Computed values

| Formula | Space group | Case | Theory | Remark | Result |
|---|---|---|---|---|---|
| Y2Au3AgGa4 | P-4m2 | neutral Au vacancy (5-fold site), 30-atom cell | hybrid DFT (HSE06) | - | density of states within about 0.4 eV of the Fermi level 0.406 states/eV per atom |
| monoclinic WAl3 | C2/m | Zr substitutional on W (11-fold site), doped with 6.25% zirconium | hybrid DFT (HSE06) | - | density of states within about 0.4 eV of the Fermi level 0.139 states/eV per atom |
| cubic EuB6 (europium hexaboride) | Pm-3m | neutral Eu monovacancy, 28-atom simulation cell | DFT (PBEsol) | - | density of states within about 0.4 eV of the Fermi level 0.860 states/eV per atom; spin polarisation near the Fermi level 89.35 %; net spin moment of the cell 19.65 μB; largest spin moment on one atom 6.390 μB |
| Pt7Cu4 | P-1 | - | r²SCAN+SOC | - | density of states within about 0.4 eV of the Fermi level 0.809 states/eV per atom |
| B2 PdCu | - | Nb substitutional on Pd, 1 out of 16 | DFT (r2SCAN) | doubtful: the average over energy may be far from the value at the Fermi level itself, and can even change the other way | density of states within about 0.4 eV of the Fermi level 0.470 states/eV per atom |
| tetragonal WGe2 (tungsten digermanide) | I4/mmm | - | TM | - | density of states within about 0.4 eV of the Fermi level 0.253 states/eV per atom |
| orthorhombic Pt3Pd13 | Amm2 | neutral Pd monovacancy (site 1 of 7), 32-atom simulation cell | DFT (r2SCAN) | - | density of states within about 0.4 eV of the Fermi level 1.587 states/eV per atom |
| orthorhombic MgY3Ir2RhZn2 | Amm2 | - | DFT (PBEsol) | - | density of states within about 0.4 eV of the Fermi level 0.497 states/eV per atom |
| monoclinic TaMoN | Cm | B substitutional on N, 1 out of 12 | hybrid DFT (HSE06) | - | density of states within about 0.4 eV of the Fermi level 0.452 states/eV per atom |
| rhombohedral Ta2Fe3Ni | R-3m | - | DFT (PBEsol) | - | density of states within about 0.4 eV of the Fermi level 1.065 states/eV per atom; spin polarisation near the Fermi level 6.75 %; largest spin moment on one atom 1.210 μB |
| hexagonal Ti3Se4 | P6_3/m | - | r²SCAN+SOC | doubtful: the average over energy may be far from the value at the Fermi level itself, and can even change the other way | density of states within about 0.4 eV of the Fermi level 0.595 states/eV per atom |
| tetragonal RhPd8 | I4/mmm | - | v2-sregTM | - | density of states within about 0.4 eV of the Fermi level 1.763 states/eV per atom |
| CaMgNiGe2 | I-4m2 | neutral Mg-on-Ni antisite, 25-atom cell | hybrid DFT (HSE06) | - | density of states within about 0.4 eV of the Fermi level 0.228 states/eV per atom |
| Zr2WMoS8 | Pmm2 | - | HSE06+D3(BJ) | - | density of states within about 0.4 eV of the Fermi level 0.349 states/eV per atom |
| tetragonal Sr2PtAuN | P4/mmm | - | DFT (PBEsol) | - | density of states within about 0.4 eV of the Fermi level 0.428 states/eV per atom |
| Sc4SbBi3 | P2/c | - | HISS | - | density of states within about 0.4 eV of the Fermi level 0.102 states/eV per atom |
| ZrTa5Mo6 | Immm | - | BLYP | - | density of states within about 0.4 eV of the Fermi level 0.873 states/eV per atom |
| TaPtTe5 | P21/m | - | DFT (LDA) | - | density of states within about 0.4 eV of the Fermi level 0.286 states/eV per atom |
| hexagonal Sc2ZnAl3 | P6_3/mmc | Cu substitutional on Zn, 1 out of 6 | DFT (PBEsol) | - | density of states within about 0.4 eV of the Fermi level 0.707 states/eV per atom |
| tetragonal ordered SrRhGe0.5Si0.5 | P4mm | Eu substitutional on Sr (next to 4 Rh and 4 Si), 1 out of 8 | PBEsol+U | - | density of states within about 0.4 eV of the Fermi level 0.527 states/eV per atom; spin polarisation near the Fermi level -0.41 %; net spin moment of the cell 7.268 μB; largest spin moment on one atom 6.751 μB |
| tetragonal TiNiAg | I4mm | Al substitutional on Ni, 1 out of 9 | DFT (r2SCAN) | - | density of states within about 0.4 eV of the Fermi level 0.539 states/eV per atom |
| W | Im-3m | Y substituting for W, 1 in 32 | v2-sregTM | - | density of states within about 0.4 eV of the Fermi level 0.425 states/eV per atom |
| Co2GaGe | Fm-3m | neutral Ga vacancy, 32-atom cell | r²SCAN+rVV10 | - | density of states within about 0.4 eV of the Fermi level 0.416 states/eV per atom; spin polarisation near the Fermi level 20.18 %; net spin moment of the cell 9.994 μB; largest spin moment on one atom 0.747 μB |
| trigonal ordered Ta2.5Nb1.5CN | P3m1 | neutral Ta monovacancy (site 3 of 5), 48-atom simulation cell | r²SCAN+SOC | - | density of states within about 0.4 eV of the Fermi level 0.380 states/eV per atom |
| hexagonal RuBr3 (ruthenium(III) bromide) | P6_3/mcm | neutral Cu in an interstitial position, 24-atom simulation cell | r²SCAN+rVV10 | - | density of states within about 0.4 eV of the Fermi level 0.621 states/eV per atom |
| monoclinic MoAl4 | Cm | Bi substitutional on Mo (11-fold site), 1 out of 6 | r²SCAN+SOC | - | density of states within about 0.4 eV of the Fermi level 0.296 states/eV per atom |
| orthorhombic NbPtSi | Pnma | Co substitutional on Pt, doped with 12.5% cobalt | r²SCAN-L | - | density of states within about 0.4 eV of the Fermi level 0.563 states/eV per atom |
| Zr2TaNb3N6 | Pm | C substituting for N (next to 3 Nb and 3 Zr), 1 in 12 | DFT (PBEsol) | doubtful: it relaxed to a cell whose proportions differ from the given one's by over 8% | density of states within about 0.4 eV of the Fermi level 0.339 states/eV per atom |
| rhombohedral Ca2Rh3Zn | R-3m | neutral Zn on the Rh site, 24-atom simulation cell | r²SCAN+SOC | - | density of states within about 0.4 eV of the Fermi level 0.660 states/eV per atom |
| hexagonal Pt2Sn3 | P6_3/mmc | Fe substitutional on Pt, doped with 8.33% iron | DFT (PBEsol) | doubtful: differences from other cells or methods may come from unequal k-meshes, smearings or other settings | density of states within about 0.4 eV of the Fermi level 0.361 states/eV per atom |
| CsCl-type TiRu | - | Pb substitutional on Ru, 1 out of 16 | DFT (LDA) | - | density of states within about 0.4 eV of the Fermi level 0.471 states/eV per atom |
| orthorhombic ordered Sr0.5Ca0.5MgAg2 | Pmm2 | - | LAK | - | density of states within about 0.4 eV of the Fermi level 0.451 states/eV per atom |